First-principles data

With HSE12s, we obtain for Au_Sn in D019 Mn3Sn (1 in 6) an electronic density of states near the Fermi level (within about 0.4 eV) of 0.391 states/eV per atom, a degree of spin polarisation around E_F of -52.76 %, a net spin magnetisation per cell of 77.15 Bohr magnetons and a max. atomic spin moment m_s of 4.402 Bohr magnetons.
Calculations on V_Ba[0] (9-fold site) in Ba2AlTe4 (P21/m, no. 11) (28-atom cell) with r2SCAN+D3(BJ) (remark: doubtful) yield an electronic density of states near the Fermi level (within about 0.4 eV) of 0.037 states/eV per atom.
With r2SCAN, we obtain for Ni_Co in SrCo2Al9 (P6/mmm, no. 191) (1 in 4) an electronic density of states near the Fermi level (within about 0.4 eV) of 0.197 states/eV per atom.
Calculations on Pb_Al in Hf2ZrAl (P4/mmm, no. 123) (1 in 8) with r2SCAN+SOC yield an electronic density of states near the Fermi level (within about 0.4 eV) of 0.824 states/eV per atom.